First-principles data

r2SCAN meta-GGA predicts that interstitial Ta (Ta_{i}) in α-aluminium trifluoride has a nearest-neighbor Ta-F distance (charge state -2) of 2.08 Å.
DD-RSH-CAM gives Ta on Mg's site in rutile MgF2 (space group P42/mnm) a nearest-neighbor Ta-F distance (charge state 0) of 2.16 Å, an off-center displacement of Ta (charge state 0) of 0.01 Å, a nearest-neighbor Ta-F distance (charge state -1) of 2.07 Å and an off-center displacement of Ta (charge state -1) of 0.21 Å.